Calculated properties

Within LDA+SOC, monoclinic ordered Mg₂Ta₀.₅Nb₀.₅N₃ (C2, monoclinic) (remark: doubtful: it includes the strain energy of another functional's geometry) is found to have an energy of mixing from Mg2TaN3 and Mg2NbN3 in the C2/c structure of 0.109 meV/atom.